Computed values

## Ta6NiAs2 (space group P-62m)
SevenNet-l3i5 (machine-learned potential) results
wavenumber of the lowest-lying optical phonon at the Brillouin zone centre (negative if imaginary): 60.05 cm⁻¹